First-principles data

In$_2$BrI (space group Amm2), sheet, 3 monolayers
functional: rev-vdW-DF2
mean electron mass: 0.21 m_e

Al4Sb3As (space group P-43m)
functional: LAK
mean electron mass: 0.19 m_e

ZrSnS$_4$ (space group Imma)
functional: DFT (PBEsol)
mean electron mass: 0.29 m_e

LuBiV$_2$O$_8$ (space group I$\bar{4}$)
functional: rSCAN
remark: doubtful
mean electron mass: 2.58 m_e

Cd$_4$P$_6$ICl (space group C2)
functional: GLLB-SC
mean electron mass: 0.34 m_e

ZnCd$_3$Se$_4$O$_{12}$ (space group P$\bar{1}$)
functional: PBE+D3
mean electron mass: 0.71 m_e

Mg$_2$Zn$_2$Cd$_2$SSe$_5$ (space group P3m1)
functional: DFT (PBE)
mean electron mass: 0.13 m_e

Al$_4$SbAs$_3$ (space group P$\bar{4}$3m)
functional: DFT (PBE)
mean electron mass: 0.13 m_e